Calculated properties

## a-HfO2 (6.7 OH/nm²), reaction Hf(NMe2)4 → HfC8H24N4(H)* (in which the surface's O-H bond parts, with what it took from the surface in brackets; Hf(NMe2)4 = tetrakis(dimethylamido)hafnium) at a full inhibitor layer of pivalic acid (bound by tBuCOOH + OH* → C5H9O2* + H2O; 3.3 per nm²), less one molecule per cell,, 1.19 nm² cell, gas at 10 Pa
transition-state theory on r2SCAN+rVV10 results
remark: not checked against measurements; a product has no bond to the surface, and might desorb; an unconfirmed saddle; one patch of a glass that a learned potential made; the product can fall back, so it assumes a further step that takes 1 s; with estimated vibrations
base-10 logarithm of the per-site net rate in s⁻¹ at 150 °C, assuming no competing reactions: -15.2
base-10 logarithm of the per-site net rate in s⁻¹ at 250 °C, assuming no competing reactions: -16.3
base-10 logarithm of the per-site net rate in s⁻¹ at 350 °C, assuming no competing reactions: -17.0

## amorphous SiO2 with 4.1 OH per nm², reaction O-[C3H9Si]* + Ru(EtCp)2 → O-Ru(EtCp)* + [C3H9Si]EtCp (Ru(EtCp)2 = bis(ethylcyclopentadienyl)ruthenium) at a full inhibitor layer of (dimethylamino)trimethylsilane (bound by SiMe3(NMe2) + H* → SiC3H9* + C2H7N; 2.8 per nm²), less one molecule per cell,, 1.45 nm² cell, gas at 10 Pa
transition-state theory on optB88-vdW//r2SCAN+rVV10 results
remark: not checked against measurements; a higher saddle may lie on the way; from a constrained structure, not a true saddle; one patch of a glass that a learned potential made; the separated products may be too high; the slab has a lower form; with estimated vibrations
base-10 logarithm of the per-site net rate in s⁻¹ at 150 °C, assuming no competing reactions: -39.1
base-10 logarithm of the per-site net rate in s⁻¹ at 250 °C, assuming no competing reactions: -31.9
base-10 logarithm of the per-site net rate in s⁻¹ at 350 °C, assuming no competing reactions: -27.2

## bare W(110) slab, reaction Ta(NtBu)(NMe2)3 → Ta(NtBu)(NMe2)2* + NMe2* (Ta(NtBu)(NMe2)3 = (tert-butylimido)tris(dimethylamido)tantalum) at a full inhibitor layer of aniline (bound by aniline → C6H6N* + ½ H2; 2.0 per nm²), 1.48 nm² cell, gas at 10 Pa
transition-state theory on rev-vdW-DF2//r2SCAN+rVV10 results
remark: not checked against measurements; the product can fall back, so it assumes a further step that takes 1 s; with estimated vibrations
base-10 logarithm of the per-site net rate in s⁻¹ at 150 °C, assuming no competing reactions: -6.2
base-10 logarithm of the per-site net rate in s⁻¹ at 250 °C, assuming no competing reactions: -8.7
base-10 logarithm of the per-site net rate in s⁻¹ at 350 °C, assuming no competing reactions: -10.3

## NH2/NH-terminated amorphous Si3N4 (4.3 NH2/nm², 4.3 NH/nm²), reaction Ru(dmbd)(CO)3 → RuC9H10O3(NH2)* (in which the surface's Si-N bond parts, with what it took from the surface in brackets; Ru(dmbd)(CO)3 = tricarbonyl(2,3-dimethylbutadiene)ruthenium) at a full inhibitor layer of acetylacetone (enol) (bound by Hacac + NH2* → C5H7O2* + NH3; 3.4 per nm²), 1.16 nm² cell, gas at 10 Pa
transition-state theory on HSE06-D3(BJ)//r2SCAN+rVV10 results
remark: not checked against measurements; from a constrained structure, not a true saddle; its edge-sharing tetrahedra may be unusually reactive; one patch of a glass that a learned potential made; other bonds change too; the final products' energy is unknown; the slab has a lower form; with estimated vibrations
base-10 logarithm of the per-site net rate in s⁻¹ at 150 °C, assuming no competing reactions: -47.4
base-10 logarithm of the per-site net rate in s⁻¹ at 250 °C, assuming no competing reactions: -38.9
base-10 logarithm of the per-site net rate in s⁻¹ at 350 °C, assuming no competing reactions: -33.2

## bare Mo(110) slab, reaction MoCl5 → MoCl5* (between the inhibitors) at a full inhibitor layer of butanal (bound by butanal → C4H7O* + ½ H2; 5.9 per nm²), less one molecule per cell,, 1.54 nm² cell, gas at 10 Pa
transition-state theory on r2SCAN+rVV10 results
remark: not checked against measurements; each molecule is taken to wait as the bound ion; from a constrained structure, not a true saddle; other bonds change too; the adsorbed precursor is ionized, so this holds only at about one per cell; the inhibitors move aside, over an unknown barrier; the product can fall back, so it assumes a further step that takes 1 s; the top may be a constrained point on the way into the layer; with estimated vibrations
base-10 logarithm of the per-site net rate in s⁻¹ at 250 °C, assuming no competing reactions: -1.4
base-10 logarithm of the per-site net rate in s⁻¹ at 400 °C, assuming no competing reactions: -1.7
base-10 logarithm of the per-site net rate in s⁻¹ at 550 °C, assuming no competing reactions: -3.8

## a-Al2O3 (7.2 OH/nm²), reaction Mo(CO)6 → Mo(CO)5* + CO at a full inhibitor layer of 1,3-dimethylimidazol-2-ylidene (bound by IMe → IMe*; 0.9 per nm²), 1.11 nm² cell, gas at 10 Pa
transition-state theory on HSE06-D3(BJ)//r2SCAN+rVV10 results
remark: not checked against measurements; one patch of a glass that a learned potential made; the slab has a lower form; with estimated vibrations
base-10 logarithm of the per-site net rate in s⁻¹ at 150 °C, assuming no competing reactions: -3.3
base-10 logarithm of the per-site net rate in s⁻¹ at 250 °C, assuming no competing reactions: -2.7
base-10 logarithm of the per-site net rate in s⁻¹ at 350 °C, assuming no competing reactions: -2.2

## bare Ru(0001) slab, reaction HfCl4 → HfCl3* + Cl* at a full inhibitor layer of iodoethane (bound by EtI → C2H4* + I* + ½ H2; 2.5 per nm²), 1.57 nm² cell, gas at 10 Pa
transition-state theory on r2SCAN+rVV10 results
remark: not checked against measurements; an unconfirmed saddle; the inhibitors move aside, over an unknown barrier; the product can fall back, so it assumes a further step that takes 1 s; with estimated vibrations
base-10 logarithm of the per-site net rate in s⁻¹ at 150 °C, assuming no competing reactions: -5.9
base-10 logarithm of the per-site net rate in s⁻¹ at 250 °C, assuming no competing reactions: -6.9
base-10 logarithm of the per-site net rate in s⁻¹ at 350 °C, assuming no competing reactions: -7.8

## bare TiN(100), reaction Ru(PhEt)(Et-chd) → Ru(PhEt)* + Et-chd* (Ru(PhEt)(Et-chd) = (1-ethyl-1,4-cyclohexadiene)(ethylbenzene)ruthenium) at a full inhibitor layer of 3-hexyne (bound by hexyne → C6H9* + ½ H2; 2.8 per nm²), 1.78 nm² cell, gas at 10 Pa
transition-state theory on optB88-vdW//r2SCAN+rVV10 results
remark: not checked against measurements; from a constrained structure, not a true saddle; the final products' energy is unknown; with estimated vibrations
base-10 logarithm of the per-site net rate in s⁻¹ at 150 °C, assuming no competing reactions: -39.8
base-10 logarithm of the per-site net rate in s⁻¹ at 250 °C, assuming no competing reactions: -32.4
base-10 logarithm of the per-site net rate in s⁻¹ at 350 °C, assuming no competing reactions: -27.4